zinc molybdenum oxide (space group Fd-3m) by DFT (r2SCAN) -> static ε$_{r}$ 8.8 [observed: ZnMoO4 (P-1): static permittivity = 8.67 (ceramic, microwave frequency)]
kesterite-type copper zinc tin sulfide by DFT (r2SCAN) -> density 4.60 g/cc, decomposition energy ΔE$_{d}$ (compound minus competing phases) 3 meV per atom, atomisation energy per atom 3.60 eV per atom [observed: density = 4.49 g/cm³ (tetragonal, directly measured density)]